First-principles data

r2SCAN meta-GGA run on hexagonal GaTi4N2 (space group P63/mmc) finished: Wulff-averaged surface energy = 2.155 J/m^2, elongation of the Wulff shape = 1.35, sphericity of the Wulff shape = 0.90, nanoparticle formation energy (size 5 nm) = -1.141 eV/atom
HSE06 with spin-orbit coupling where it matters, at 300 K run on monoclinic Ga2Sr3O6 (space group P21/c), carriers: electrons finished: electron density-of-states effective mass (HSE06) = 0.43 m_0